Q: What does r2SCAN+rVV10 give for ThTe2I2 [No. 12]?
A: The E_f is -1.17 eV atom⁻¹.

Q: What does r2SCAN+rVV10 give for indium monoantimonide [No. 166]?
A: The E_f is -0.13 eV atom⁻¹.
When InSb (F-43m) is measured, the formation enthalpy is -30.5 kJ/mol (298.15 K).

Q: What does r2SCAN+rVV10 give for NbVO4F2 [No. 154]?
A: The E_f is -2.89 eV atom⁻¹.

Task: estimate the r²SCAN result for Sr4O3 [Pm-3m].
Answer: E_f -2.43 eV atom⁻¹

Task: estimate the r²SCAN result for Zr6Si [Pbcm].
Answer: E_f -0.22 eV atom⁻¹

Task: estimate the r2SCAN+rVV10 result for CoScVS4 [No. 122].
Answer: E_f -1.35 eV atom⁻¹

Task: estimate the r²SCAN result for Ga5C [No. 5].
Answer: E_f 0.03 eV atom⁻¹

Task: estimate the r²SCAN result for Sr2La2O5 [No. 164].
Answer: E_f -3.34 eV atom⁻¹

Q: What does r2SCAN+U give for TmCuO3 [Pnma]?
A: The E_f is -2.35 eV atom⁻¹.

Task: estimate the r²SCAN result for MoNiIrSi2 [No. 6].
Answer: E_f -0.54 eV atom⁻¹

Task: estimate the r²SCAN result for CuGaO [No. 147].
Answer: E_f -1.07 eV atom⁻¹

Q: What does r²SCAN give for ScZr3Cr8Al6C6 [No. 8]?
A: The E_f is -0.44 eV atom⁻¹.